First-principles data

formula & case & functional & remark & binding energy E$_b$ of the rhodium 3d5/2 level with respect to the Fermi energy after calibration to one experimental line [eV] & rhodium 3d5/2 core-electron binding energy shift (ΔCEBE) from the same level in the substrate [eV] \\
\hline
adsorbate-free Rh(111) & surface Rh atom (bonded to 9 Rh, and to Ge and Cl of the adsorbate; 0.1 Å above the adsorbate-free surface's top heavy atom; one of 2 alike) beside reacted GeCl4 (split into Ge (on Rh) and 4 × Cl (on Rh)), coverage 1.01 per nm² & RPBE ΔSCF on r2SCAN+rVV10 geometries & its lab check passed, but had no case like this; other products may be lower & 306.94 & -0.28 \\